Computed values

Crystal & Symmetry & Theory & Result \\
\hline
KLiTe & P4/nmm, no. 129 & PET-OMAD-S (machine-learned potential) & K0 20 GPa \\
AuCd-type MoPt & - & vdW-DF & formation energy from the elements -0.30 eV per atom \\